First-principles data

crystal & space group & case & method & remark & surface energy [J m⁻²] \\
\hline
(001) Al3AuIr5Zr surface & I4/mmm & same orientation, cut at a different position & r2SCAN & - & 1.88 \\
(001) Ni2RbSe2 surface & I4/mmm & same orientation, cut at a different position & PBE & - & 0.48 \\
LaPtGe & I41md & (101) surface & r2SCAN & - & 1.24 \\
(11-2) La2LuO6Sc surface & C2/m & - & r2SCAN & - & 1.10 \\
(01-12) CuNiSb2 surface & P-3m1 & NM calculation & PBE & - & 0.69 \\
(116) Cs2I4Yb surface & I4/mmm & - & r²SCAN+rVV10 & may be polar & 0.32 \\
(101) GeIrLa surface & I4_1md & - & r²SCAN+rVV10 & - & 1.42 \\
(0001) Ge3N6W surface & P-31m & - & r²SCAN+rVV10 & - & 0.24 \\
(10-10) N2SeZr2 surface & P6_3/mmc & same orientation, cut at a different position & r²SCAN+rVV10 & may be polar & 2.17 \\
VW & P4/nmm & (102) surface & PBE & - & 2.90 \\
(01-13) KPt2Si surface & P-3m1 & - & r2SCAN & perhaps lowered by a distortion & 0.36 \\
(120) BeF3In surface & Pca2_1 & - & r²SCAN+rVV10 & - & 0.24 \\